First-principles data

the reaction BH3* → BH2* + H* on Mo(110) precovered with 23.2 B per nm² (1.12 nm² cell) was studied in r2SCAN+rVV10//rev-vdW-DF2 (remark: the same calculation in rev-vdW-DF2 missed its lab check on clean surfaces' barriers; an adsorbed state may be short-lived), where its E_a of the reverse step, with the products adsorbed apart as the reference equals 0.49 eV.

Within HISS, a Si dangling bond (backed by two N and one O) near the interface of Si2N2O on Si(001) (3.4 Å into the amorphous Si2N2O from interface 2, total charge 0, reaction: Si-H + NH3 → Si-NH2 + H2) (remark: one path at one site in one model; the bonds that change differ from those named; not checked against measurements) is found to have a relative energy of the initial configuration (zero: neutral passivated defect alone + gaseous NH₃) of 0.63 eV, an energy at the top of the reaction barrier, taking the isolated uncharged passivated site plus NH₃ in vacuum as zero of 3.29 eV and a final-state energy minus the summed energies of the separate neutral passivated site and gas-phase NH₃ molecule of 2.12 eV.

Within r2SCAN, NiAl (nickel monoaluminide) (space group No. 221) (in compression along [100], other stresses relaxed) is found to have a lowest normal-mode frequency of a small supercell at 8% compression strain (center-of-mass translations omitted, negative for an unstable mode) of 1.75 THz and a lowest normal-mode frequency of a small supercell at 10% compression strain (center-of-mass translations omitted, negative for an unstable mode) of -0.74 THz.

Within RPBE//rev-vdW-DF2, AlFI₂(a) → AlI₂(a) + F(a) on the Al-terminated (110) face of Al₃Ta (remark: this method puts whole depositions too far uphill) is found to have a ΔE_r (each adsorbed species calculated separately) of 0.58 eV.

Within HSE06 on r2SCAN geometries, a Ga atom (with a share of the trapped electrons; neighbours O at 2.01, 2.04, 2.05 and 2.13 Å; nearest metal Zn at 2.69 Å; 1.56 Å from the defect) at an O vacancy (charge 0; the missing O was bonded to 2 Ga and 1 Zn; nearest metals Zn at 1.5 Å, Ga at 1.6 Å, Ga at 2.3 Å, Ga at 2.5 Å and Ga at 3.4 Å) in amorphous In-Ga-Zn oxide (In:Ga:Zn = 2:1:1) (remark: such values missed their lab check; a learned potential made the glass) is found to have a C_Q (e²qQ/h) of ⁷¹Ga of -13.1 MHz and a quadrupolar asymmetry of 0.47.

the reaction CO* → C* + O* on Ru(10-15) precovered with 14.8 O per nm² (1.35 nm² cell) was studied in rev-vdW-DF2 (remark: not checked against measurements; the surface itself rearranges; the layer rearranges into a higher form than its reference, and a lower one may exist; the search may have missed a lower arrangement of the layer), where its ΔE_r (each adsorbed species calculated separately) equals 2.53 eV.

tantalum interstitial in amorphous W₂N (relaxed from the largest voids, mean over sites) was studied in r2SCAN (remark: not checked against measurements; a learned potential made the glass; the glass settled further at some sites), where its formation energy in the Ta-rich limit (bulk Ta reference) equals -0.54 eV.

Within RPA@PBEsol//r2SCAN+rVV10, clean monoclinic HfO₂(1̄11) substrate after BCl₃ adsorption (coverage 0.76 per nm², intact) (remark: not checked against measurements) is found to have an adsorption energy E_ads (negative = exothermic) of -2.72 eV.

Within r2SCAN+rVV10, the reaction Si-O + H2O → Si-OH + H-O of one molecule with one Si-O bond in amorphous carbon-doped silicon oxide (SiCOH) with a methyl/Si molar ratio of unity (represented by Si₂₂C₂₂O₃₃H₆₆) (at one 1.62 Å bond picked for a low transition state, with the attacked Si bonded to 3 O and 1 C, and the leaving O to 2 Si at an angle of 152° to the bond, at the transition state) (remark: the glass is a bond-switching model) is found to have an imag. freq. (rest of host fixed) of 545 cm^-1, a Si–O distance for the scissile bond (attacked to departing atom) of 2.02 Å, a Si(attacked)–O(molecule) distance of 1.77 Å, a distance between the O of the molecule and the transferred H of 1.09 Å and a distance between the leaving-group oxygen and the transferring hydrogen of 1.34 Å.

Within PBEsol (partly with r2SCAN force constants) + T-matrix and Boltzmann transport, As incorporated on the Al sublattice in AlSb (aluminium antimonide) (neutral, 1e20 defects/cm³) (remark: the same calculation in r2SCAN missed its lab check; from a small supercell, whose images affect the defect strongly) is found to have a relative decrease in lattice thermal conductivity κ_L at 300 K of 58 % and an added lattice thermal resistivity Δ(1/κ_L) at 300 K of 34 m K/kW.

HfCp2Cl2 adsorbed on amorphous SiO2 with 2.1 OSiMe3 and 2.1 OH per nm² (coverage 0.69 per nm², intact) was studied in r2SCAN+rVV10 (remark: one small patch, and a learned potential made the glass; the surface is metastable, as it has a lower form), where its adsorption-induced deformation energy of the surface equals 0.32 eV, its adsorbate deformation energy equals 0.03 eV, its interaction energy (E_int) of the distorted fragments, adsorbate and surface equals -1.29 eV and its nonlocal correlation contribution to the adsorption energy (dispersion) equals -0.63 eV.

Within optB88-vdW//rev-vdW-DF2, AlF* + H* → Al* + HF* on Al/Ir-terminated IrAl(110) (remark: the same calculation in rev-vdW-DF2 missed its lab check; no saddle was found on the path; the top lies below the separated reactants or products) is found to have an energy of the highest point on the proposed path relative to the reactants adsorbed separately of 2.56 eV.